Task: estimate the r2SCAN+rVV10 result for one Ar atom in fluorosilicate glass (SiOF) with 7% F (modelled as Si36F8O68) (at one cell's lowest site, centred 3.13 Å from the nearest atom of the undisturbed glass, closest contact Ar to O 3.19 Å) (remark: not checked against measurements; the glass is a bond-switching model).
Answer: E(host + dissolved gas) − E(host) − E(free gas) -0.26 eV and zero-point energy (ZPE) contribution to the energy of solution 0.01 eV

Q: What does optB86b-vdW on r2SCAN geometries give for Ti_i in molybdenum disilicide in I4/mmm, no. 139 (remark: not checked against measurements; may not be converged with the cell's size)?
A: The solution energy of Ti relative to bulk Ti is 5.41 eV.

Task: estimate the r2SCAN+rVV10 on rescaled r2SCAN geometries result for the V_Si–Cl complex in nickel monosilicide in Pnma, no. 62 (Cl uptake from HCl with H2 evolution, at a site bordered by 6 Ni, counting the cost of creating the vacancy by moving one Si to its elemental phase) (remark: not checked against measurements).
Answer: dissolution energy neglecting zero-point vibrations 3.29 eV and zero-point-corrected dissolution energy (zero-point term from r²SCAN) 3.28 eV

Q: What does optB86b-vdW on r2SCAN geometries give for Co_Ti in titanium silicon carbide in P63/mmc, no. 194 (lowest-energy inequivalent site) (remark: not checked against measurements)?
A: The Co impurity formation energy, referenced to bulk Co and bulk Ti is 2.67 eV.

Task: estimate the PBEsol on r2SCAN geometries result for strontium interstitial in hydrogenated SiCN glass, 39 at.% hydrogen (charge 0 e, most stable site in each amorphous cell, cell-averaged) (remark: not checked against measurements; the glass is a bond-switching model).
Answer: solution energy relative to bulk Sr -0.84 eV and solution energy relative to a free Sr atom -2.65 eV

Task: estimate the r2SCAN on r2SCAN+rVV10 geometries result for one Cl2 molecule in hydrogenated amorphous silicon carbonitride (SiCN:H) with 39% H (modelled as Si36N22C28H54) (at one cell's lowest site, centred 2.8 Å from the nearest atom of the undisturbed glass, closest contact Cl to N 2.21 Å) (remark: not checked against measurements; the glass is a bond-switching model; for the intact gas, which may also react with the glass; the gas is partly an ion, which semilocal DFT favours).
Answer: E(host + dissolved gas) − E(host) − E(free gas) -0.56 eV

Q: What does PBE0-D3(BJ) on r2SCAN+rVV10 geometries give for one Ne atom in porous low-k organosilicate glass (SiCOH) with two methyl groups per three Si atoms (simulated as Si27C18O45H54) (energetically preferred site in one glass model, centered 3 Å from the nearest atom of the unperturbed network, closest approach Ne–H at 2.99 Å) (remark: not checked against measurements; the glass is a bond-switching model)?
A: The E(host + dissolved gas) − E(host) − E(free gas) is -0.07 eV.

Task: estimate the PBEsol on r2SCAN geometries result for interstitial Ir in amorphous ZrB2 (relaxed from the largest voids, site-averaged) (remark: not checked against measurements; a learned potential made the glass).
Answer: solution energy relative to bulk Ir -0.77 eV

Q: What does r2SCAN on r2SCAN+rVV10 geometries give for one H2 molecule in amorphous SiO2 (OH/Si = 1/6, modeled as Si36O75H6) (energetically preferred site in one glass model, centered 2.94 Å from the nearest atom of the unperturbed network, closest approach H–O at 2.71 Å) (remark: not checked against measurements; the glass is a bond-switching model)?
A: The E(host + dissolved gas) − E(host) − E(free gas) is -0.03 eV.

Task: estimate the r2SCAN+rVV10 result for one H2O molecule in a-SiCN:H with 21 at.% H (modeled as Si46N32C26H28) (energetically preferred site in one glass model, centered 2.14 Å from the nearest atom of the unperturbed network, closest approach H–N at 2.00 Å) (remark: not checked against measurements; the glass is a bond-switching model; for the intact gas, which may also react with the glass).
Answer: E(host + dissolved gas) − E(host) − E(free gas) -0.76 eV and zero-point energy (ZPE) contribution to the energy of solution 0.08 eV

Task: estimate the r2SCAN+rVV10 result for one N2 molecule in Si28B24N54C8H10 model of amorphous SiBCN with 8 at.% hydrogen (energetically preferred site in one glass model, centered 3.14 Å from the nearest atom of the unperturbed network, closest approach N–H at 2.78 Å) (remark: not checked against measurements; the glass is a bond-switching model; for the intact gas, which may also react with the glass).
Answer: E(host + dissolved gas) − E(host) − E(free gas) -0.37 eV and zero-point energy (ZPE) contribution to the energy of solution 0.02 eV

Task: estimate the PBE0-D3(BJ) on r2SCAN+rVV10 geometries result for one triplet O2 molecule in silicon oxycarbide (amorphous, 9 at% C, 0 at% H, model formula Si42C10O64) (site of lowest insertion energy in one supercell, nearest atom of the unperturbed glass 3.08 Å from its center, tightest contact O–O 3.04 Å) (remark: not checked against measurements; the glass is a bond-switching model; the search can miss sites where the gas takes an electron or reacts).
Answer: E(host + dissolved gas) − E(host) − E(free gas) -0.23 eV

Task: estimate the PBEsol on r2SCAN geometries result for interstitial Na in amorphous W2N (relaxed from the largest voids, site-averaged) (remark: not checked against measurements; a learned potential made the glass).
Answer: solution energy relative to bulk Na 0.88 eV

Q: What does r2SCAN on r2SCAN+rVV10 geometries give for one Kr atom in hydrogenated amorphous silicon carbide (a-SiC:H, 42 at.% H, Si40C44H60 cell) (energetically preferred site in one glass model, centered 2.27 Å from the nearest atom of the unperturbed network, closest approach Kr–H at 2.40 Å) (remark: not checked against measurements; the glass is a bond-switching model)?
A: The E(host + dissolved gas) − E(host) − E(free gas) is 0.51 eV.

Task: estimate the r2SCAN+rVV10 on rescaled r2SCAN geometries result for H_i in molybdenum mononitride in Pnma, no. 62 (ground-state site, H source gas: H2) (remark: not checked against measurements; the defect's cell may have distorted, which slightly raises its energy).
Answer: dissolution energy neglecting zero-point vibrations 1.90 eV and zero-point-corrected dissolution energy (zero-point term from r²SCAN) 2.02 eV

Q: What does DFT-r2SCAN give for Al_B in zirconium diboride in P6/mmm, no. 191 (remark: not checked against measurements; may not be converged with the cell's size)?
A: The Al impurity formation energy, referenced to bulk Al and bulk B is 3.36 eV.